First-principles data

crystal	space group	case	functional	remark	result
C	Fd-3m	recoiling C atom, bonded to 4 C, 184-atom cell at 0 K, kicked along [-1 -0.52 -0.09], 43° from pointing at a bonded neighbour, on a line that passes 0.8 Å from the C atom 2.4 Å ahead, one trajectory after a recoil of 39.1 eV	RPBE on r2SCAN geometries	not checked against measurements	max. PE over trajectory frames (perfect lattice taken as zero) 32.38 eV
cubic SiGe	F-43m, cubic	Si primary knock-on atom (PKA), one simulation of a primary knock-on atom with 4 bonds to germanium, 0 K cell of 144 atoms, launched with 9.95 eV roughly 3° off [-1-1-1] and 68° from head-on toward a bonded neighbor, launch line passing 2.1 Å from the germanium atom 4.1 Å ahead	HSE06 on r2SCAN geometries	not checked against measurements	max. PE over trajectory frames (perfect lattice taken as zero) 8.81 eV
cubic magnesium monoxide (MgO)	Fm-3m, cubic	O primary knock-on atom (PKA), one simulation of a primary knock-on atom with 6 bonds to magnesium, 0 K cell of 184 atoms, launched with 67.5 eV roughly 3° off [111] and 53° from head-on toward a bonded neighbor, launch line passing 0.2 Å from the magnesium atom 3.6 Å ahead	HSE06 on r2SCAN geometries	not checked against measurements	max. PE over trajectory frames (perfect lattice taken as zero) 47.81 eV
trisilicon tetranitride (Si3N4)	-	N primary knock-on atom (PKA), β-Si3N4 type, PKA site: off 3-fold axes, CN = 3 (Si), cell: 182 atoms, 0 K, recoil angle to a neighbor→PKA bond vector ≈ 3°, to a PKA→neighbor bond vector = 54°, to c = 93°, impact parameter b = 0.2 Å for N at 4.2 Å along the recoil direction, E_PKA = 20.6 eV, one trajectory	r2SCAN meta-GGA	not checked against measurements	max. PE over trajectory frames (perfect lattice taken as zero) 16.55 eV
cubic elemental silicon (Si)	Fd-3m, cubic	Si primary knock-on atom (PKA), E_PKA = 24.8 eV, one run, T = 0 K, 144 atoms, CN = 4 (Si), initial velocity along [0.29 0 -1], 44° off the PKA→bonded neighbor vector, impact parameter b = 1.4 Å to Si 4.3 Å ahead	RPBE on r2SCAN geometries	not checked against measurements	max. PE over trajectory frames (perfect lattice taken as zero) 17.81 eV
aluminum(III) oxide (Al2O3)	-	O primary knock-on atom (PKA), corundum, CN = 4 (Al), 190 atoms, 0 K, one run with E_PKA = 32.6 eV, direction [-0.57 1 -0.43 -0.25], 48° off a PKA-to-ligand vector, impact parameter b = 1.1 Å to O 4.5 Å ahead	r2SCAN meta-GGA	not checked against measurements	max. PE over trajectory frames (perfect lattice taken as zero) 24.04 eV
hexagonal aluminium nitride (AlN)	P6_3mc, hexagonal	N primary knock-on atom (PKA), WZ, PKA coordinated by 4 Al, 192 atoms, 0 K, [0.11 0.08 -0.19 -1] recoil, 10° to a PKA→bonded neighbor vector, impact parameter b = 0.3 Å for Al 1.9 Å downrange, single run, E_PKA = 51.4 eV	r2SCAN molecular dynamics	-	PE at 25.98 fs, referenced to the perfect lattice 30.72 eV; PE at 38.71 fs, referenced to the perfect lattice 30.68 eV; PE at 60.47 fs, referenced to the perfect lattice 36.16 eV; PE at 87.43 fs, referenced to the perfect lattice 28.60 eV; PE at 129.59 fs, referenced to the perfect lattice 26.07 eV; PE at 196.27 fs, referenced to the perfect lattice 24.36 eV
SiC	P63mc	recoiling Si atom, 4H polytype, on one of the polytype's inequivalent sites, bonded to 4 C, 192-atom cell at 0 K, kicked along [1 -0.01 -0.99 -0.23], 4° from pointing at a bonded neighbour, on a line that passes 0.1 Å from the C atom 1.9 Å ahead, one trajectory after a recoil of 20.6 eV	r2SCAN meta-GGA	not checked against measurements	max. PE over trajectory frames (perfect lattice taken as zero) 17.47 eV
moly disulfide (MoS2)	-	S primary knock-on atom (PKA), 2H polytype, coordinated by 3 Mo, 150-atom supercell, T = 0 K, r2SCAN+rVV10 lattice parameters, recoil direction about 3° from [000-1] and 128° from the direction to a bonded neighbor, impact parameter 0.2 Å with the Mo atom 4.7 Å ahead, single trajectory at a recoil energy of 8.29 eV	PBEsol on r2SCAN geometries	not checked against measurements	max. PE over trajectory frames (perfect lattice taken as zero) 7.08 eV
cubic germanium (Ge)	Fd-3m, cubic	Ge primary knock-on atom (PKA), E_PKA = 27.1 eV, one run, T = 0 K, 144 atoms, CN = 4 (Ge), initial velocity along [0.69 1 -0.38], 54° off the PKA→bonded neighbor vector, impact parameter b = 1.3 Å to Ge 4.5 Å ahead	r2SCAN molecular dynamics	-	PE at 669.98 fs, referenced to the perfect lattice 12.49 eV
GaAs	F-43m	recoiling As atom, bonded to 4 Ga, 144-atom cell at 0 K, kicked about 3° off [110], 33° from pointing at a bonded neighbour, on a line that passes 0.2 Å from the As atom 4.0 Å ahead, one trajectory after a recoil of 27.1 eV	RPBE on r2SCAN geometries	not checked against measurements	max. PE over trajectory frames (perfect lattice taken as zero) 18.18 eV
hafnium(IV) oxide (HfO2)	-	O primary knock-on atom (PKA), monoclinic baddeleyite lattice (a < b < c, β = 99°), single 20.6 eV recoil of an atom with 4-fold Hf coordination, simulation box of 192 atoms at 0 K, initial velocity roughly 3° from [001] and 50° from the vector to a bonded neighbor, along a line passing 0.2 Å from the O atom 2.6 Å in front	r2SCAN meta-GGA	not checked against measurements; may be off, as a trajectory didn't conserve energy well	max. PE over trajectory frames (perfect lattice taken as zero) 16.30 eV
SiO2	-	recoiling O atom, α-quartz structure, bonded to 2 Si, 180-atom cell at 0 K, kicked along [0.1 0.09 -0.19 1], 54° from pointing at a bonded neighbour, on a line that passes 1.3 Å from the Si atom 1.0 Å ahead, one trajectory after a recoil of 15.7 eV	HSE06 on r2SCAN geometries	not checked against measurements	max. PE over trajectory frames (perfect lattice taken as zero) 13.33 eV